Computed values

Compound; Case; Functional; Remark; EB(C 1s) (adsorbate-free surface E_vac = 0, calibrated to one experimental line) [eV]
dried non-crystalline SiO2 with strained, surface-exposed Si and free OH at an areal density of 1.4 nm⁻²; "C atom (in C4H12NSi; bonded to 3 H and C; one of 2 alike) of reacted SiH2(NEt2)2 (split into C4H12NSi (on O) and C4H10N (on Si)), surface concentration Γ = 0.69 nm⁻²"; r2SCAN ΔSCF on r2SCAN+rVV10 geometries; "its lab check passed, but had no case like this; one small patch, and a learned potential made the glass; the surface is metastable, as it has a lower form; other products may be lower"; 290.49